- trigonal ordered W0.5Mo0.5S1.75Se0.25 [P3m1], -1% biaxial strain in the (0001) plane: MACE-MPA-0+D3(BJ) (machine-learned potential) volume 18 Å³/atom